- Ni solute at the bcc Mo Σ7 (321)[-111] STGB, solute in place of Mo, solute density per area 1.08 nm⁻²: r2SCAN meta-GGA nearest-neighbor Ni-Mo distance (shortest) 2.46 Å, net atomic charge of the Ni solute from Bader analysis -0.66 e, Δδn (normal expansion, relative to clean GB) -0.09 Å